orthorhombic BiGe2Sb3Te8 (#21) | PET-MAD-S 1.6 (machine-learned potential) | formation energy per atom -0.01 eV per atom
monoclinic Cd5PbS2Se4 (#8) | r²SCAN | formation energy per atom -0.69 eV per atom
orthorhombic CaO6SnSrTi (#25) | RPBE (remark: doubtful: it includes the strain energy of another functional's geometry) | formation energy per atom -2.39 eV per atom
orthorhombic CuFePt2 (#47), ε_[010] = -2%, uniaxial | PBE | net magnetization 0.00 μB per atom
Ni3Cu4 (C2/m), +1.5% uniaxial strain along [010], other dimensions held | PBE (remark: doubtful) | DOS within ~0.2 eV of EF 0.836 states/eV per atom | spin polarization near the Fermi level -25.50 %
tetragonal CoMn2Pd (#123) | r²SCAN | net magnetization 2.37 μB per atom
orthorhombic As2Br2Na3P (#42) | PBE+D4 | theoretical electronic band gap 0.65 eV
tetragonal CaO6Sn2Sr (#123) | MACE-MPA-0 (machine-learned potential) | c44 70.74 GPa | VRH Poisson's ratio 0.262 | isotropic aggregate VP 6.758 km/s | transverse sound velocity vt of the polycrystalline aggregate 3.840 km/s | elastic Debye temperature θD 531.6 K